DFT results

strontium magnesium phosphide SrMg2P2 (P-3m1) / DFT-PBEsol / volume: 23 A^3/atom